DFT results

Crystal & Space group & System & Theory & Remark & Result & experiment \\
\hline
FeNiCdZn & No. 25 & (001)-plane biaxial strain: +2.4%, cell clamped out of plane & PBE & - & magnetic moment 0.76 μB/atom & - \\
RbCaInP$_2$ & No. 115 & - & PBEsol & - & C$_{11}$ 50.89 GPa; C$_{12}$ 20.91 GPa; C$_{13}$ 10.58 GPa; C$_{33}$ 38.01 GPa; C$_{44}$ -2.85 GPa & - \\
half-Heusler DyNiSb & - & - & PET-OMat-S (machine-learned potential) & - & formation energy -0.90 eV per atom & - \\
SnZnSe$_2$ & No. 187 & - & PW91 & - & calculated bandgap 0.50 eV & - \\
PrLaCo$_4$P$_4$ & No. 123 & - & PBE & - & mean atomic volume 15.8 Å³ per atom & - \\
Fe$_2$Co$_2$MnNi & No. 123 & lattice fixed to that of Fe$_2$Co$_2$PtNi & AM05 & - & magnetic moment 2.20 μB/atom & - \\
SrAl$_2$ZrO$_6$ & No. 155 & - & PBE & - & formation energy -3.00 eV per atom & - \\
Al$_2$RuFeO$_6$ & No. 146 & (0001)-plane biaxial strain: +2.25%, cell clamped out of plane & PBEsol & doubtful & magnetic moment 0.34 μB/atom & - \\
Sn$_2$SbVO$_6$ & No. 25 & lattice fixed to that of Pb$_2$SbVO$_6$ & PBEsol & - & electronic density of states near the Fermi level (within about 0.2 eV) 0.238 states/eV per atom; degree of spin polarisation around E$_F$ 73.50 %; largest single-site spin moment (m$_{max}$) 1.087 Bohr magnetons & - \\
WTe$_2$ & - & 2D form, +1.6% in-plane uniaxial strain perpendicular to the shortest lattice vector & CHGNet 0.3.0 (machine-learned potential) & - & strain energy per atom 0.931 meV atom⁻¹; 2D uniaxial stress σ (positive in tension) 0.520 N/m & - \\
Ti$_3$S$_2$Se$_2$Te$_2$ & No. 12 & - & r2SCAN+rVV10 & - & calculated bandgap 0.00 eV & - \\
PbBiSbTe$_4$ & No. 119 & under 3 GPa & r2SCAN & - & volume change -6.426 % & - \\
Ag$_2$AuSn & No. 156 & (0001) in-plane biaxial strain of +1.5% & LDA & - & electronic density of states near the Fermi level (within about 0.2 eV) 0.321 states/eV per atom; Fermi velocity averaged over the Fermi surface 10.37 10⁵ m/s & - \\
cubic perovskite PbTiO$_3$ & - & - & PBE & - & bulk elastic modulus 174 GPa & PbTiO3 (tetragonal perovskite, P4mm): bulk modulus 85.7 GPa (X-ray diffraction) \\
MgPbZn$_2$Te$_4$ & No. 115 & - & PBE & - & electron band mass 0.24 m₀ & - \\
Ti$_2$RuAl & No. 123 & - & LDA & doubtful: it includes the strain energy of another functional's geometry & formation energy -0.51 eV per atom & - \\